{"formula": "Ca4Cl5F3", "sg": "#215", "xc": "WC", "calculated bandgap [eV]": 5.16}
{"formula": "GeSi", "sg": "#12", "case": "biaxial ε∥ = -1% in (11-20) ∥ {110}_cubic", "xc": "HSEsol", "calculated maximum bandgap in the neighbourhood of the Fermi energy [eV]": 0.891, "calculated E_LUMO − E_HOMO [eV]": 0.891, "experimental value": "Si0.5Ge0.5 (alloy, amorphous): optical gap = 1.43 eV (film, hydrogenated a-Si,Ge:H, about 50 at.% Ge, magnetron sputtered, Tauc plot)"}